gas-phase dissociation HfI(NMe2)2 → Hf(NMe2)2 + I / ωB97M-V//ωB97X-D3(BJ) (remark: not checked against measurements) / BDE at 0 K 3.59 eV